Calculated properties

r2SCAN run on AlAuO2 (#122) finished: mean density of states in a window of roughly ±0.2 eV centred on EF = 0.385 states/eV per atom
PBEsol+DMFT run on In3Ti2Sc (#65) finished: computed band gap = 0.00 eV